formula & system & theory & remark & result \\
\hline
gaseous BH(NH2)⁻ & singlet, anion of: amidohydridoboron & ωB97X-D3(BJ) & more diffuse functions might bind the anion more; the ion is at best metastable & central atom–ligand distance d(B–H) 1.244 Å; B–N separation 1.436 Å; H–B–N angle 107 deg \\
gaseous BH(CO) & name: carbonylhydridoboron & ωB97X-D3(BJ) & - & B–H separation 1.170 Å; B–C separation 1.395 Å; C–B–H angle 180 deg \\
gaseous BH(NH2) & name: amidohydridoboron & ωB97X-D3(BJ) & - & central atom–ligand distance d(B–H) 1.197 Å; B–N separation 1.380 Å; H–B–N angle 125 deg \\
gaseous BH(NHMe)2 & name: bis(methylamino)borane & ωB97X-D3(BJ) & - & central atom–ligand distance d(B–H) 1.203 Å; central atom–ligand distance d(B–N) 1.415 Å; H–B–N angle 119 deg; angle subtended at B by two N atoms 122 deg \\
gaseous BHF2 & - & PBE0-D3(BJ) & - & d_B-H (central atom-ligand bond) 1.190 Å; d_B-F (central atom-ligand bond) 1.313 Å; central B atomic charge from intrinsic atomic orbitals 0.71 e; q_Bader(B), central atom 2.28 e \\